Compound	Symmetry	Case	Method	Remark	Result
amorphous In-Ga oxide (In:Ga = 1:2)	-	O atom (bonded to 2 In and 2 Ga; 2.68 Å from the defect) at an O vacancy holding one H (charge -1; as H on metal; the missing O was bonded to 3 Ga; nearest metals Ga at 1.9 Å, Ga at 2.2 Å, Ga at 2.5 Å, Ga at 2.5 Å and Ga at 2.9 Å)	HSE06 on r2SCAN geometries	such values missed their lab check; a learned potential made the glass; metals trap two of the electrons, and in HSE06 such forms are almost never as stable as charge +1; includes a lasting rearrangement of the glass	quadrupole coupling C_Q of ¹⁷O -1.98 MHz
RuO2(110)-supported Sn_5 cluster (bare support)	-	lowest form found, unreacted with the surface	RPBE	the same calculation in r2SCAN+rVV10 missed its lab check; the slab's magnetism may be an artefact	binding energy per atom against isolated adatoms (positive if bound) -0.23 eV; energy to detach one atom as an isolated adatom -0.21 eV; binding energy per atom against free atoms (positive if bound) 3.05 eV
IrAl	Pm-3m	Ni on Al's site	PBEsol on r2SCAN geometries	not checked against measurements; may not be converged with the cell's size	solution energy (against bulk Ni and bulk Al) 1.45 eV
5-atom Mg cluster on CH3-covered Si(111) with full coverage of one CH3 on each top-layer Si atom	-	unreacted with the surface	rev-vdW-DF2	the same calculation in r2SCAN+rVV10 missed its lab check; a larger cell may hold a lower, longer shape; the flat form may be barely stable, or a saddle	energy of the heaped or upright form less the flat-lying form -0.33 eV
crystalline InAlP2 (P-4m2) with 3.4×10²⁰ cm⁻³ of Cd impurities at 3.12% In-site occupancy	-	ordered alloy, periodic array of neutral dopants, at the undoped r2SCAN lattice, no spin-orbit coupling	DFT (r2SCAN)	the same calculation in HSE06 missed its lab check	theoretical change in the band gap (undoped host with as many holes in jellium) 0.014 eV; optical effective mass (undoped host with as many holes in jellium) 0.590 m_e; unscreened plasma energy (undoped host with as many holes in jellium) 0.892 eV
VSi2	P6222	C40 structure, in tension along [0001], other stresses relaxed	DFT (r2SCAN)	run without spin, though a magnetic state lies lower at the highest stress	volume change (at 15% tensile strain) 10.7 %; volume change (at 17.5% tensile strain) 12.6 %; volume change (at 20% tensile strain) 14.3 %; volume change (at 22.5% tensile strain) 16.1 %; volume change (at 25% tensile strain) 17.8 %
the gas-phase protolysis Al(C2H5)Cl2 + HCl → AlCl3 + C2H6	-	-	ωB97M-V//ωB97X-D3(BJ)	this method missed its lab check on activation energies	activation enthalpy at 298 K (from separated reactants, singlet path) 10.5 kJ/mol
bilayer of CdI2-type ZnCl2 on PtS2 in parallel AbC AbC stacking (sites lettered from the bottom)	-	sites lettered from the bottom, anions in capitals, strained to a common lattice	r2SCAN+rVV10	not checked against measurements	valence band maximum relative to the vacuum above (at 0.25 of the way from Γ to K) -6.455 eV; share of the valence band maximum on layer 1 from the bottom 97 %; share of the valence band maximum on layer 2 from the bottom 3 %; conduction band minimum relative to the vacuum above (at 0.46 of the way from Γ to M) -4.445 eV; share of the conduction band minimum on layer 1 from the bottom 99 %; share of the conduction band minimum on layer 2 from the bottom 1 %
NH2/NH-terminated β-Si3N4(0001) (6.0 NH2 nm⁻², 6.0 NH nm⁻²)	-	band of the symmetric Si-O stretch of O bonded to C and Si (mixed with the motion of the slab's own bonds; the lower in wavenumber of 2 such; one mode per cell) at the reacting site after the step N-H* + Si(nPr)(OMe)3 → N-Si(nPr)(OMe)2* + MeOH, 1.5 nm² cell	rev-vdW-DF2	not checked against measurements; the product may have lower forms; less sure, as it couples to atoms that were held	infrared intensity (per cell, field normal to the surface) 3.4 km/mol
cubic In2O3	-	Zn_In–H_i, on the In site with 6 O neighbours at a mean 2.19 Å, net spin 1 μB at charge +1 and 0 μB at charge 0, in a metastable form at charge 0	DFT (r2SCAN)	-	mass-weighted displacement ΔQ between the charge states (+1/0) 1.29 amu^½ Å; largest displacement of an atom between the charge states (+1/0) 0.09 Å
gas-phase formation of RuO(C2H5)F3 and Zn(C2H5)F from RuOF4 and Zn(C2H5)2 via ligand exchange	-	-	transition-state theory with Eckart tunneling on ωB97M-V//ωB97X-D3(BJ) (ωB97X-V for some structures)	not checked against measurements; a lower saddle may exist; overstated, as the saddle lies below the reactants	log10 of the reaction probability per collision (100 °C, high-pressure limit) -4.0; log10 of the reaction probability per collision (200 °C, high-pressure limit) -4.3; log10 of the reaction probability per collision (300 °C, high-pressure limit) -4.5; log10 of the reaction probability per collision (400 °C, high-pressure limit) -4.7
third transition state in the aqueous cleavage of the Ge-O bond of GeF3-OSiH3 (a cluster model of SiGe's oxide) by acid hydrolysis with H3O⁺	-	3 further explicit waters, etchant at 1 mol/L, associative path; at this point: H transfer	ωB97M-V/SMD//B3LYP-D4	-	Ge-O Wiberg bond order (bond to the leaving group) 0.51; intrinsic atomic orbital charge on the central Ge 1.86 e; intrinsic atomic orbital charge on the leaving O -0.86 e
ZrSiO4	I41/amd	Cr on Si's site	DFT (r2SCAN)	-	unpaired electrons (charge +2) 0.0; unpaired electrons (charge +1) 1; unpaired electrons (charge 0) 2; unpaired electrons (charge -1) 3; unpaired electrons (charge -2) 4; local moment on the Cr atom (charge +1, in its PAW sphere) 0.93 μB
In-Ga-Zn oxide (amorphous, 2:1:2 metal atomic ratio)	-	O atom (bonded to 2 In and 2 Zn; 3.29 Å from the defect) at an O vacancy holding two H (charge +2; as one H on metal and a hydroxyl; the missing O was bonded to 2 In and 1 Zn; nearest metals In at 1.8 Å, Zn at 2.5 Å, Zn at 2.7 Å, In at 2.8 Å and Zn at 3.2 Å)	LAK on r2SCAN geometries	such values missed their lab check; a learned potential made the glass; the structure isn't a minimum in HSE06; includes a lasting rearrangement of the glass; the sign means little, as η is near 1	quadrupole coupling C_Q of ¹⁷O 2.66 MHz
reaction AlCpI* → AlI* + (Cp)* on Al-terminated D023-ZrAl3(110)	-	-	RPBE//rev-vdW-DF2	this method puts whole depositions too far uphill	reaction energy (each species adsorbed separately) 0.08 eV
Ag adatom on Ag(111), 1.5% biaxial tension	-	-	RPBE	the same calculation in r2SCAN+rVV10 missed its lab check on metal adatoms	adsorption energy from the free atom (negative if bound) -1.559 eV